Computed values

BaS (barium monosulfide) (R-3m), point defect V_{S}^0, under +0.8% of biaxial strain in the (111) plane, 32-atom cell | HSE12 (remark: doubtful: the run may have ended in a false, metastable or unconverged electronic or spin state) | calculated max. energy gap near E_F: 1.771 eV | M_tot per cell: 2 Bohr magnetons | largest single-site spin moment (m_max): 0.021 Bohr magnetons [experiment: undoped BaS (NaCl type, Fm-3m): band gap 3.81 eV (single crystal, 2 K, indirect, X conduction band to Γ valence band)]
NaBaAgSnS4 (I-4) | WC | calculated max. energy gap near E_F: 1.095 eV | calculated energy gap between occupied and unoccupied states: 1.095 eV
Hf2ZrTiS8 (P3m1), point defect V_{S}^0 (site 1 of 8), 36-atom cell | rVV10 (remark: doubtful: the cell isn't fully relaxed) | calculated max. energy gap near E_F: 0.385 eV | calculated energy gap between occupied and unoccupied states: 0.000 eV
thortveitite-type scandium digermanate, point defect Si_{Ge}, 1 in 6 | DD-r2SCANH | calculated max. energy gap near E_F: 7.901 eV | calculated energy gap between occupied and unoccupied states: 7.901 eV